Calculated properties

| Compound | Symmetry | Case | Theory | Remark | Result |
|---|---|---|---|---|---|
| SbSe11Cl6 | P1 | close pair | optB88-vdW | doubtful: it includes the strain energy of another functional's geometry | interaction energy of the pair (negative for attraction) 0.332 eV |
| Nb8V2Mo | - | (100)-oriented film, about 8 Å thick (on the ordered crystal's own axes), with Ti for the outermost V | optB88-vdW | - | work function 3.8 eV |
| Ca2SnS4 | Pbam | (100) surface, 7.0 Å film | DFT (PBEsol) | - | ionization energy 5.3 eV |
| (001) tetragonal IrPt surface | #141 | 3.9 Å film | optPBE-vdW | doubtful | density of states within about 0.2 eV of the Fermi level 1.543 states/eV per atom |
| Pt2Cu | I41/amd | - | HSEsol+SOC | doubtful | density of states within about 0.4 eV of the Fermi level 0.316 states/eV per atom |
| (11-20) trigonal SrRhO6At surface | #149 | 5.4 Å film | HSE03 | - | ionization energy 6.2 eV |
| (110) monoclinic Rb2VF2Cl4 surface | #12 | 22.4 Å film | DFT (PBEsol) | - | computed band gap 0.4 eV |
| (010) orthorhombic Ag2SnSSe2 surface | #36 | 3.6 Å film | PET-MAD-S 1.6 (machine-learned potential) | - | surface energy 0.3 J/m2 |
| Au | - | Si_Au center, 1 in 27 | DFT (PBEsol) | - | density of states within about 0.4 eV of the Fermi level 0.322 states/eV per atom |
| SrPdCuGe2 | I-4m2 | - | r2SCAN meta-GGA | - | computed band gap 0.0 eV |
| rhombohedral CsSr2O6I | #146 | - | DFT (PBEsol) | - | shear modulus (Hill average) 21.38 GPa; Young's modulus (Hill average) 57.54 GPa; elastic constant C11 106.5 GPa; elastic constant C12 53.02 GPa; elastic constant C13 46.71 GPa; elastic constant C33 70.13 GPa |
| β-Mn-type Mo3Al2C | - | - | HSE06 hybrid DFT | - | density of states within about 0.4 eV of the Fermi level 0.486 states/eV per atom |